Simulation summary

Q: What does PBEsol give for MnFe₂Pd₃ (space group P4/mmm) (in the MnFe₂Co₃ lattice)?
A: The magnetic moment per atom is 1.7 Bohr magnetons per atom.

Task: estimate the r2SCAN result for ScHf₂N (space group Cmmm) (in the ScTi₂N lattice).
Answer: λ_ep 0.519 and electron mean free path λ (300 K) 4.861 nm